Q: What does DFT (r2SCAN) give for the P_Te–H_i complex in zinc-blende CdTe [F-43m, cubic] (in the q = 0 charge state)?
A: The Bader charge of Cd (mean over 3 atoms 2.8 Å from the defect's centre) is 0.61 e, the Bader charge of Cd (one atom 3.1 Å from the defect's centre) is 0.59 e, the Bader charge of Te (mean over 3 atoms 4.4 Å from the defect's centre) is -0.59 e, the Bader charge of Te (mean over 4 atoms 4.6 Å from the defect's centre) is -0.60 e and the Bader charge of Te (mean over 3 atoms 4.9 Å from the defect's centre) is -0.60 e.

Task: estimate the DFT (r2SCAN) result for an extra Cd atom in porous organosilicate glass (SiCOH) with two methyl groups to three Si (charge state 0, ground-state site in each structural model, averaged over models) (remark: the glass is a bond-switching model).
Answer: Bader charge of Cd 0.07 e and net spin moment 0.0 μB

Q: What does DFT (r2SCAN) give for a Cd_i center in N6Ta5 [P6_3/mcm, hexagonal]?
A: The Bader charge of Cd is 1.17 e, the magnetic moment of Cd is 0 μB, the relaxation volume is 11.7 Å³ and the shortest Cd-N distance is 2.24 Å.

Q: What does DFT (r2SCAN) give for Cd diffusion via vacancies in RuSi [Pm-3m, cubic] (replacing ruthenium, with a ruthenium-site vacancy as its partner)?
A: The Bader charge of Cd (in the lowest state) is 0.24 e, the magnetic moment of Cd (in the lowest state) is 0 μB, the relaxation volume (in the lowest state) is 3.4 Å³, the shortest Cd-Si distance (in the lowest state) is 2.62 Å and the shortest Cd-Ru distance (in the lowest state) is 2.85 Å.